Computed values

At the rev-vdW-DF2 level, the reaction Ru(CH2CHCH2)2(cod)* + O* → Ru(CH2CHCH2)(cod)* + CH2CHCH2O* on Ru(0001) precovered with 7.5 O per nm² (1.59 nm² cell, cod: 1,5-cyclooctadiene) (remark: this method missed its lab check on clean surfaces' barriers; the barrier may be too high, as the path starts above the reactants' lowest state; only an estimate, as no saddle converged; the clean surface's cell may differ in width; the clean surface's value is doubtful) shows a transition-state destabilization relative to the clean surface, both energies referenced to the gas (positive = less stable) of 0.96 eV.
According to optB88-vdW//rev-vdW-DF2, RhH(CO)4* dissociation to Rh(CO)4* + H* on NH/Rh(111) with 6.0 NH species/nm² (1.01 nm² cell) (remark: the same calculation in rev-vdW-DF2 missed its lab check on clean surfaces' barriers; the layer rearranges into a higher form than its reference, and a lower one may exist; the clean surface's value is doubtful; the top lies below the separated reactants or products) has a transition-state destabilization relative to the clean surface, both energies referenced to the gas (positive = less stable) of 0.70 eV.
At the optB88-vdW//rev-vdW-DF2 level, the reaction Ir(EtCp)(cod)* → Ir(EtCp)* + cod* on Ir(211) precovered with 7.7 O per nm² (1.82 nm² cell, cod: 1,5-cyclooctadiene) (remark: the same calculation in rev-vdW-DF2 missed its lab check on clean surfaces' barriers; the clean surface was searched harder than the layer; it binds differently on the clean surface) shows a transition-state destabilization relative to the clean surface, both energies referenced to the gas (positive = less stable) of 2.14 eV.